First-principles data

* α-Ga$_{2}$O$_{3}$ (R$\bar{3}$c), phosphorus replacing oxygen: DD-RSH-CAM off-center displacement of P (charge state +5) 1.90 Å